Crystal  Space group  Theory  Compression modulus [GPa]
monoclinic V6C5  C2/m, #12  DFT (r2SCAN)  248
WReRuGa  F-43m, #216  DFT (PBE)  272
CeTiGe  P4/nmm, #129  DFT (PBE)  66
Cs4SrSn3Se9  R3, #146  DFT (r2SCAN)  17
Ru3IrSi2  P4/mmm, #123  DFT (PBE)  277
AlCr(BO3)2  R-3, #148  DFT (PBE)  197
Yb3SbN  Pm-3m  DFT (r2SCAN)  74
TiClF3  P63/m, #176  r2SCAN+rVV10  25